First-principles data

one adsorbed Cu atom at a B-type step (triangular microfacet) of Cu(111) with an alternating Cu–Ta step edge | transition-state theory on r2SCAN+rVV10 (remark: this method missed its lab check on barriers; the adatom is metastable, as it's lower once it enters or rearranges the surface; the added element's arrangement is assumed) | hopping rate per path for step descent at 25 °C 1.5e+08 s⁻¹ | hopping rate per path for step descent at 100 °C 1e+09 s⁻¹ | hopping rate per path for step descent at 250 °C 9.6e+09 s⁻¹ | hopping rate per path for step descent at 400 °C 3.3e+10 s⁻¹
lone Mo adatom at a square-microfaceted A step on Ir(111) | transition-state theory on RPBE with r2SCAN+rVV10's prefactor (remark: the same calculation in r2SCAN+rVV10 missed its lab check on barriers) | hopping rate per path for step descent at 25 °C 0.0033 s⁻¹ | hopping rate per path for step descent at 100 °C 3.6 s⁻¹ | hopping rate per path for step descent at 250 °C 11000 s⁻¹ | hopping rate per path for step descent at 400 °C 900000 s⁻¹